Calculations on single Mo atom on free-standing monolayer 1H-MoS₂ with one S of the top layer substituted by O with rev-vdW-DF2 on r2SCAN+rVV10 geometries (remark: not checked against measurements; assumes that the spin changes freely) yield an out-of-plane migration barrier through the layer, starting at the deepest site of 3.35 eV.
With RPBE on r2SCAN+rVV10 geometries, we obtain for Cr single atom + V_S(top) in free-standing GaS monolayer (remark: not checked against measurements) an out-of-plane migration barrier through the layer, starting at the deepest site of 3.07 eV.
Calculations on single Mn atom on unsupported 1H-phase WSe₂ monolayer with one W atom removed with rev-vdW-DF2 on r2SCAN+rVV10 geometries (remark: not checked against measurements; leaving the opening costs more) yield an out-of-plane migration barrier through the layer, starting at the deepest site of 0.22 eV.
With rev-vdW-DF2 on r2SCAN+rVV10 geometries, we obtain for single Pd atom on freestanding 1T-SnS₂ monolayer with one S vacancy in the top S layer (remark: not checked against measurements) an out-of-plane migration barrier through the layer, starting at the deepest site of 1.56 eV.
With r2SCAN+rVV10, we obtain for one Mn atom on free-standing monolayer 1T-SnS2 with one S vacancy in the upper face (remark: not checked against measurements; assumes that the spin changes freely; a lower state that displaces an atom of the sheet isn't counted) an out-of-plane migration barrier through the layer, starting at the deepest site of 1.97 eV.
Calculations on one Sn atom on free-standing monolayer 1H-WS2 with one W vacancy with RPBE on r2SCAN+rVV10 geometries (remark: not checked against measurements; leaving the opening costs more) yield an out-of-plane migration barrier through the layer, starting at the deepest site of 1.77 eV.
Calculations on one Ta atom on free-standing monolayer 1H-NbS2 with two S vacancies, one in each face and as close as they can be with r2SCAN+rVV10 on rev-vdW-DF2 geometries (remark: not checked against measurements; noisy, as this method makes the sheet falsely magnetic) yield an out-of-plane migration barrier through the layer, starting at the deepest site of 1.83 eV.
With r2SCAN+rVV10, we obtain for single W atom on freestanding 1T-TiS₂ monolayer with one S vacancy in the top S layer (remark: not checked against measurements; a lower path may be missing; the highest hop lies on one face, not in the crossing) an out-of-plane migration barrier through the layer, starting at the deepest site of 2.36 eV.
Calculations on single Mo atom on unsupported 1H-phase WSe₂ monolayer with one W atom removed with RPBE on r2SCAN+rVV10 geometries (remark: not checked against measurements; leaving the opening costs more) yield an out-of-plane migration barrier through the layer, starting at the deepest site of 7.97 eV.
Calculations on Ni single atom + 2 V_Se2 (adjacent columns) in free-standing 1H-WSe₂ monolayer with HSE06+rVV10 on r2SCAN+rVV10 geometries (remark: not checked against measurements; assumes that the spin changes freely; leaving the opening costs more) yield an out-of-plane migration barrier through the layer, starting at the deepest site of 1.15 eV.
With HSE06+rVV10 on r2SCAN+rVV10 geometries, we obtain for one Y atom on defect-free freestanding single-layer GaS (remark: not checked against measurements; assumes that the spin changes freely; a lower state that displaces an atom of the sheet isn't counted) an out-of-plane migration barrier through the layer, starting at the deepest site of 1.69 eV.
Calculations on one Al atom on free-standing pristine monolayer 1T-PtS2 with r2SCAN+rVV10 (remark: not checked against measurements) yield an out-of-plane migration barrier through the layer, starting at the deepest site of 2.86 eV.
With RPBE on rev-vdW-DF2 geometries, we obtain for single Re atom on unsupported 1H-phase TaS₂ monolayer with one Ta atom removed (remark: not checked against measurements; the top is a crossing of two electronic states; leaving the opening costs more) an out-of-plane migration barrier through the layer, starting at the deepest site of 5.77 eV.
With HSE06+rVV10 on r2SCAN+rVV10 geometries, we obtain for one W atom on a perfect, vacancy-free 1H-MoTe₂ ML sheet (freestanding) (remark: not checked against measurements; assumes that the spin changes freely) an out-of-plane migration barrier through the layer, starting at the deepest site of 4.98 eV.
With HSE06+rVV10 on r2SCAN+rVV10 geometries, we obtain for one rhenium atom on an unsupported, defect-free monolayer of 1T-SnS₂ (remark: not checked against measurements) an out-of-plane migration barrier through the layer, starting at the deepest site of 4.07 eV.
With RPBE on rev-vdW-DF2 geometries, we obtain for single Hf atom on unsupported 1H-phase TaS₂ monolayer with one Ta atom removed (remark: not checked against measurements; leaving the opening costs more) an out-of-plane migration barrier through the layer, starting at the deepest site of 3.74 eV.